Computed values

Crystal & Symmetry & Method & Computed least direct gap [eV] \\
\hline
Co$_2$P$_2$O$_7$ & C2/c, monoclinic & r2SCAN+U & 3.49 \\